DFT results

CePdAl3 (I4mm), neutral Ce interstitial, 25-atom cell | PBEsol (remark: doubtful: the average over energy may be far from the value at the Fermi level itself, and can even change the other way) | DOS within ~0.4 eV of E_F 1.918 states/eV per atom | spin polarization ratio near the Fermi energy -3.04 %
(101̄1)-oriented ζ-V₄C₃ surface, 7.5 Å film | PET-OMat-S (machine-learned potential) | surface energy per unit area 3.27 J m-2
Ti2TaGe6 (C222) | OFR2 (remark: doubtful: it includes the strain energy of another functional's geometry) | formation enthalpy -0.35 eV per atom
tetragonal Zr₂TiIn (P4/mmm), neutral zirconium vacancy, 32-atom cell, from the pure elements | r2SCAN | E_form 2.18 eV
monoclinic Ag₃Hg₂In₃Te₄Se₄ (P2) | PBEsol | mixing enthalpy with respect to P4̄ Ag₃Hg₂In₃Te₈ and P4̄ Ag₃Hg₂In₃Se₈ 11.62 meV per atom
Sc4GaN5 (Immm), (010) surface, 4.5 Å film | HSE06 | valence band maximum below the vacuum level 4.24 eV
monoclinic LaBiO₂Se (P2₁/m) | PBEsol (remark: doubtful) | direction-averaged hole mass m_h (harmonic mean) 0.810 m₀
ZrRh₅Al₄, (101)-cut slab, about 9 Å thick (on the ordered crystal's own axes), with Mg for the outermost Al | HSEsol | computed bandgap energy 0.00 eV
rhombohedral Sc₄RhPt₂Pd (R3̄m), substitutional nickel on the platinum site, 1 in 8 | BEEF-vdW | DOS within ~0.4 eV of E_F 0.664 states/eV per atom
monoclinic ordered Al₀.₂₅In₀.₁₂₅Ga₀.₆₂₅As₀.₈₇₅Sb₀.₁₂₅ (Pm) | HSE06 (remark: doubtful: it includes the strain energy of another functional's geometry) | mixing enthalpy with respect to Pm In₃Ga₅As₇Sb and Pm Al₃Ga₅As₇Sb 5.985 meV per atom
Rb2HOCl (P21/m), (100) surface, 12.5 Å film | HSE06 | valence band maximum below the vacuum level 5.23 eV
Ru3Rh3Co (R3m), (11-20) surface, 6.6 Å film | r2SCAN | mean nearest-neighbor separation 2.519 Å | geometric slab thickness excluding atomic radii 5.178 Å | closest atom–atom distance 2.342 Å